A carbon substitutional on zinc in B4 zinc oxide was studied in HSE06 (remark: further charges may be stable), where its trap level E_t − E_v (2+/+) equals 2.40 eV, its trap depth E_c − E_t (2+/+) equals 0.13 eV and its trap depth E_c − E_t (+/0) equals 0.03 eV.